Compound	Symmetry	Case	Method	Calculated band gap [eV]	experimental value
cubic Mg₂AgSb	Fm3̄m	-	HSE06	0.00	-
orthorhombic dipotassium ditelluride	Pbam	-	PBEsol+D4+SOC	0.65	-
tetragonal Cs₂K₂Mg₄SbAs₃	I4mm	-0.75% (001) biaxial strain	optB88-vdW	0.94	-
trigonal Ga₆N₄PAs	P3m1	-	HSE06	0.00	-
wurtz-stannite CZSiS	-	[001] axis strained by +2.25%, remaining dimensions unchanged	HSE06	2.61	unstrained Cu2ZnSiS4 (wurtz-stannite, Pmn21): band gap = 2.99 eV (indirect, E perpendicular to c, extrapolated to 0 K)
rhombohedral La₃Zn₃Si₂Ge	R32	-	LDA	0.00	-
tetragonal ZrGa	P4/mmm	-	HSE06	0.00	-
Ti2NbCu3	P-6m2	-	vdW-DF3-opt1	0.00	-
caesium silver indium chloride double perovskite	-	-	HSE06	2.58	-
tetragonal Al₂TeSe₄	I4/m	-1% (001) biaxial strain	r2SCAN	1.71	-
orthorhombic AgInSSe	I2₁2₁2₁	-	HSE06	1.22	-
rhombohedral Sr₂AuP	R3̄m	-	r2SCAN	0.59	-
tetragonal Rb₂ScCl₅	P4/mmm	-	HSE06	4.90	-
CaPtH4	Immm	-	DD-PBE0	1.97	-
SrHg2In2	I4/mmm	-	r2SCAN	0.00	-
trigonal Mg₂Zn₂S₃Te	P3m1	in the unit cell of Cd₂Zn₂S₃Te	HSE06	1.04	-
rhombohedral PbMgC₂O₆	R3̄	in the unit cell of BaMgC₂O₆	rVV10+U+SOC	3.49	-
tetragonal Cs₂TlVSe₄	I4̄2m	-0.75% uniaxial deformation along [110]	LDA	1.31	-
rhombohedral Ca₃Sb₂S₄Te₂	R3̄m	-1.5% (0001) biaxial strain	LDA	1.12	-
trigonal potassium hexafluorobismuthate(V)	P312	-	HISS	7.12	-
AlSiTe	R-3m	+1.5% shear strain between [1-100] and [0001]	HLE17	1.73	-
In3Al2As5	I-4m2	-	HSE06	1.13	-
wurtzite magnesium selenide	P6₃mc	+3.6% (112̄0) biaxial strain	LDA	2.03	unstrained MgSe (zincblende, F-43m): band gap = 4.0 eV
monoclinic In₂C₃N₆	C2/m	-3% uniaxial deformation along [100]	HSE06	2.73	-